DFT results

Formula	Symmetry	System	Theory	Result	lab value
chromium gallium nitride Cr₂GaN	R3m, rhombohedral	-	PBEsol	lattice constant a 2.826 Å; length of lattice vector c 18.61 Å; ρ 7.267 g/cc; average nearest-neighbor distance 2.101 Å; minimum interatomic distance 1.922 Å	Cr2GaN (hexagonal, P63/mmc): density = 6.82 g/cm³ (calculated from lattice parameters)
Pt-Al compound Pt₁₁Al₅	P2/m, monoclinic	-	r²SCAN	lattice constant a 5.470 Å; lattice constant b 3.912 Å; length of lattice vector c 10.95 Å	-
Ti-Ru-Ir-Al compound Ti₂Ru₃IrAl₂	P4/mmm, tetragonal	-	r²SCAN	lattice constant a 3.030 Å; length of lattice vector c 12.09 Å	-
inverse Heusler CoFe₂Ge	-	Al at the Co position (AlCo), 1 out of 8	PBEsol	lattice constant a 5.655 Å; ⟨d⟩ from the doped site to its 8 NNs 2.509 Å; atomic volume change ΔΩ/Ω0 1.452 %	-
yttrium zinc nitride Y₃ZnN	Pnma, orthorhombic	Cu at the Zn position (CuZn), 1 out of 8	PBEsol	lattice constant a 6.688 Å; lattice constant b 9.339 Å; length of lattice vector c 6.584 Å; ⟨d⟩ from the doped site to its 5 NNs 2.895 Å; atomic volume change ΔΩ/Ω0 -0.293 %	-
ordered Mg₀.₂Hg₀.₈Te	Cm, monoclinic	Al at the Hg position (AlHg) (site 3 of 4), 1 out of 12	r²SCAN	lattice constant a 8.097 Å; lattice constant b 4.666 Å; length of lattice vector c 18.76 Å; ⟨d⟩ from the doped site to its 4 NNs 2.673 Å; atomic volume change ΔΩ/Ω0 -0.355 %	-
Ga₆AsSb₅	C2, monoclinic	Si at the Ga position (SiGa) (next to 4 Sb), 1 out of 24	PBEsol	lattice constant a 6.040 Å; lattice constant b 18.15 Å; length of lattice vector c 6.046 Å; ⟨d⟩ from the doped site to its 4 NNs 2.611 Å; atomic volume change ΔΩ/Ω0 0.241 %	-
Cu3PSe4	Pmn21	Ni substituting for P, 1 in 4	r²SCAN	lattice constant a 7.672 Å; lattice constant b 6.637 Å; length of lattice vector c 6.373 Å; ⟨d⟩ from the doped site to its 4 NNs 2.277 Å; atomic volume change ΔΩ/Ω0 -0.561 %	-